bare m-ZrO2(-111) surface, surface Zr atom (bonded to 6 O, and to O of the adsorbate; 1.3 Å below the adsorbate-free surface's top heavy atom; one of 2 alike) beside reacted HCOOH (split into CHO2 (on Zr) and H (on O)), adsorbed at a surface density of 0.75 × 10¹⁴ per cm²; HSE06 ΔSCF on r2SCAN+rVV10 geometries (remark: its lab check passed, but had no case like this; other products may be lower; less sure for a transition metal in a compound); ΔBE(Zr 3d5/2) vs. the substrate peak 0.09 eV